r2SCAN+rVV10 gives a 5-atom Sn cluster on W(110), with half a layer of O in threefold hollows (2×1) (lowest heaped or upright form) a min. d(Sn–Sn), intracluster of 2.84 Å, a distance to the nearest surface O atom of 2.19 Å, a Bader charge transfer from the cluster to the support (positive when the cluster loses electrons) of 0.88 e, a Hirshfeld net spin population N↑ − N↓ of the cluster of 0.0 μB and a metal–support adhesion energy of the whole cluster, with the free cluster held in its adsorbed shape (positive if bound) of 5.98 eV.